Simulation summary

r²SCAN, from the Fermi surface run on Al4CoFe3 in P4/mmm, no. 123 finished: mean plasma frequency = 2.74 eV
r²SCAN, from the Fermi surface run on Be2Co3Si in P-3m1, no. 164 finished: mean plasma frequency = 5.30 eV
r²SCAN, from the Fermi surface run on Ir2OsW in Cmcm, no. 63 finished: mean plasma frequency = 4.46 eV
r²SCAN, from the Fermi surface run on C14 zirconium dialuminide finished: mean plasma frequency = 1.98 eV